Calculated properties

When CaMg6Zn6 in P6/mmm is calculated with r2SCAN, the mean net atomic charge of Ca from Bader analysis is 1.22 e, the mean net atomic charge of Mg from Bader analysis is 1.33 e and the mean net atomic charge of Zn from Bader analysis is -1.50 e.

We ran r2SCAN on CrZn5 in Cmmm and found that its net magnetic moment μ is 0.00 Bohr magnetons per atom.

When monoclinic Cl8PtSr2 in C2/m is calculated with r2SCAN+rVV10, the electron density-of-states effective mass is 2.1 m_e, the effective density of states in the conduction band at 300 K is 7.5e+19 cm⁻³, the splitting between the lowest and second-lowest conduction bands is 0.54 eV, the effective mass of holes is 3.2 m_e, the hole density-of-states effective mass is 5.7 m_e and the effective density of states for holes at T = 300 K is 3.4e+20 cm⁻³.

We ran r2SCAN+rVV10 on triclinic C12H16N6O10 in P-1 and found that its mean net atomic charge of C from Bader analysis is 0.77 e, its mean net atomic charge of H from Bader analysis is 0.48 e, its mean net atomic charge of O from Bader analysis is -1.25 e and its mean net atomic charge of N from Bader analysis is -0.73 e.